monoclinic hafnia, Zr substitutional on Hf adjacent to a Zr substitutional on Hf, charge -1, spin 1/2, about C1 symmetry, nucleus: Hf with 7 O at 2.03 to 2.25 Å, 3.35 Å from the atom with the most spin; HSE06; Voronoi atomic spin population ρ 0.032 electrons; d-orbital spin population in the atom's PAW sphere 0.026 electrons
quartz (silicon dioxide) in #154, P substitutional on Si adjacent to a Sn substitutional on Si, charge 0, spin 1/2, about C1 symmetry, nucleus: P with 4 O at 1.49 to 1.55 Å, part of the defect, 3.19 Å from the atom with the most spin; HSE06; Voronoi atomic spin population ρ 0.005 electrons; spin-up minus spin-down p occupation in the atom's PAW sphere 0.001 electrons; d-orbital spin population in the atom's PAW sphere 0.002 electrons
silicon-I, substitutional Ga dopant adjacent to the Mn interstitial, charge +1, spin 5/2, about C3v symmetry, nucleus: Mn with 1 Ga at 2.47 Å and 9 Si at 2.52 to 2.82 Å, part of the defect and with the most spin; r²SCAN on HSE06 geometries; Voronoi atomic spin population ρ 3.941 electrons
A-lanthana, Hf substitutional on La adjacent to a Zr substitutional on La, charge +1, spin 1/2, about Cs symmetry, nucleus: La with 7 O at 2.36 to 2.79 Å, 6.49 Å from the atom with the most spin, mean of 2 alike; PBEsol on HSE06 geometries (remark: this charge is never the stable one); Voronoi atomic spin population ρ 0.005 electrons
α-aluminum oxide in #167, Ca substitutional on Al adjacent to a F substitutional on O, charge +1, spin 1/2, about C1 symmetry, nucleus: F with 2 Al at 1.83 to 1.99 Å and 1 Ca at 2.10 Å, part of the defect, 5.73 Å from the atom with the most spin; PBEsol on HSE06 geometries; Voronoi atomic spin population ρ 0.000 electrons
4H-silicon carbide, Al substitutional on Si adjacent to a Be substitutional on Si, 4H polytype, charge -1, spin 1, on the hexagonal site of Si and the hexagonal site of Si, about C1 symmetry, nucleus: C with 2 Si at 1.84 to 1.85 Å, 1 Be at 1.85 Å and 1 Al at 2.00 Å, 3.2 Å from the atom with the most spin; r²SCAN on HSE06 geometries (remark: the ground state is unsure); Voronoi atomic spin population ρ 0.393 electrons
ZB gallium(III) arsenide, Si substitutional on Ga adjacent to a missing Ga atom, charge -1, spin 1/2, about C1 symmetry, nucleus: As with 3 Ga at 2.45 Å, with the most spin; PBEsol on HSE06 geometries; Voronoi atomic spin population ρ 0.284 electrons
zinc blende SiGe, vanadium substitutional on Si, an ordered alloy, charge -1, spin 1, about Td symmetry, nucleus: V with 4 Ge at 2.47 Å, part of the defect and with the most spin; r²SCAN on HSE06 geometries; Voronoi atomic spin population ρ 2.195 electrons
beta-gallium(III) oxide, Be substitutional on Ga adjacent to a C substitutional on O, charge 0, spin 1/2, on the Ga site with 4 O at a mean 1.84 Å and the O site with 3 Ga at a mean 1.87 Å, about C1 symmetry, nucleus: C with 1 O at 1.47 Å and 2 Ga at 1.96 to 1.99 Å, part of the defect and with the most spin; r²SCAN on HSE06 geometries (remark: this charge is never the stable one); Voronoi atomic spin population ρ 0.720 electrons
wurtzite aluminum nitride in #186, O substitutional on N adjacent to a Zr substitutional on Al, charge -1, spin 1/2, about Cs symmetry, nucleus: Zr with 1 O at 2.11 Å and 4 N at 2.11 to 2.80 Å, part of the defect and with the most spin; HSE06; Voronoi atomic spin population ρ 0.507 electrons; local s-channel spin population (PAW-sphere projection) 0.032 electrons; spin-up minus spin-down p occupation in the atom's PAW sphere 0.003 electrons; d-orbital spin population in the atom's PAW sphere 0.309 electrons; f-projected spin magnetization within the atom's PAW sphere 0.001 electrons
HfZrO4 in Pc, Sc on Hf's site next to W on Hf's site, polar orthorhombic phase, Hf and Zr in alternate (001) planes, charge 0, spin 1/2, about C1 symmetry, nucleus: Zr with 7 O at 2.03 to 2.25 Å, 3.47 Å from the atom with the most spin; DD-PBE0 on HSE06 geometries; Voronoi atomic spin population ρ 0.003 electrons
3C-gallium(III) phosphide, O substitutional on P adjacent to the H interstitial, charge +1, spin 1/2, about Cs symmetry, nucleus: Ga with 1 H at 2.19 Å and 3 P at 2.33 to 2.34 Å, with the most spin; DD-PBE0 on HSE06 geometries (remark: this charge is never the stable one); Voronoi atomic spin population ρ 0.265 electrons
cubic diamond (carbon), substitutional vanadium dopant, charge -1, spin 1, about Td symmetry, nucleus: C with 4 C at 1.54 Å, 3.56 Å from the atom with the most spin, mean of 6 alike; r²SCAN on HSE06 geometries; Voronoi atomic spin population ρ 0.000 electrons
beta-silicon nitride in #176, Ge substitutional on Si adjacent to a Mg substitutional on Si, charge -1, spin 1/2, about Cs symmetry, nucleus: Si with 4 N at 1.72 to 1.73 Å, 1.73 Å from the atom with the most spin; DD-PBE0 on HSE06 geometries; Voronoi atomic spin population ρ 0.005 electrons
zircon-type hafnium orthosilicate, La substitutional on Hf adjacent to the H interstitial, charge -1, spin 1/2, about C1 symmetry, nucleus: Si with 4 O at 1.62 to 1.64 Å, 1.87 Å from the atom with the most spin; r²SCAN on HSE06 geometries (remark: this charge is never the stable one); Voronoi atomic spin population ρ -0.002 electrons
cubic yttria, Ca substitutional on Y adjacent to a Hf substitutional on Y, charge -1, spin 1/2, on the Y site with 6 O at a mean 2.28 Å and the Y site with 6 O at a mean 2.28 Å, about C1 symmetry, nucleus: Y with 6 O at 2.27 to 2.35 Å, with the most spin; HSE06; Voronoi atomic spin population ρ 0.175 electrons; local s-channel spin population (PAW-sphere projection) 0.011 electrons; spin-up minus spin-down p occupation in the atom's PAW sphere 0.019 electrons; d-orbital spin population in the atom's PAW sphere 0.092 electrons; f-projected spin magnetization within the atom's PAW sphere 0.003 electrons
wurtzite ZnO in P63mc, Cu on Zn's site next to Na on Zn's site, charge 0, spin 1, about Cs symmetry, nucleus: Cu with 4 O at 1.84 to 1.93 Å, part of the defect and with the most spin; HSE06; Voronoi atomic spin population ρ 1.002 electrons; local s-channel spin population (PAW-sphere projection) -0.009 electrons; spin-up minus spin-down p occupation in the atom's PAW sphere 0.018 electrons; d-orbital spin population in the atom's PAW sphere 0.971 electrons
rutile TiO2 in P42/mnm, Pd on Ti's site, charge -2, spin 1, about D2h symmetry, nucleus: Pd with 6 O at 2.10 to 2.16 Å, part of the defect and with the most spin; DD-PBE0 on HSE06 geometries; Voronoi atomic spin population ρ 1.261 electrons
zinc blende indium(III) phosphide in #216, C substitutional on P adjacent to a Cd substitutional on In, charge -1, spin 1/2, about C3v symmetry, nucleus: In with 1 C at 2.23 Å and 3 P at 2.59 to 2.61 Å, 2.23 Å from the atom with the most spin, mean of 3 alike; DD-PBE0 on HSE06 geometries; Voronoi atomic spin population ρ -0.002 electrons
monoclinic ZrO2 in P21/c, Cl on O's site next to Mg on Zr's site, charge -2, spin 1/2, on the O site with 3 Zr at a mean 2.09 Å, about C1 symmetry, nucleus: Zr with 7 O at 2.04 to 2.30 Å, 5.63 Å from the atom with the most spin; HSE06; Voronoi atomic spin population ρ 0.006 electrons; local s-channel spin population (PAW-sphere projection) 0.001 electrons; d-orbital spin population in the atom's PAW sphere 0.005 electrons
diamond-cubic germanium, substitutional In dopant adjacent to a substitutional N dopant, at the measured lattice, charge -1, spin 1/2, about C3v symmetry, nucleus: Ge with 4 Ge at 2.45 to 2.48 Å, 4.21 Å from the atom with the most spin, mean of 6 alike; r²SCAN on HSE06 geometries (remark: the cell is far too small for this state; sensitive to the k-mesh); Voronoi atomic spin population ρ 0.017 electrons
tetragonal STO in #140, Co substitutional on Ti, charge -1, spin 2, about C1 symmetry, nucleus: Ti with 6 O at 1.88 to 2.05 Å, 3.89 Å from the atom with the most spin; r²SCAN on HSE06 geometries (remark: the ground state is unsure; some of the distortion may be the host's own); Voronoi atomic spin population ρ 0.013 electrons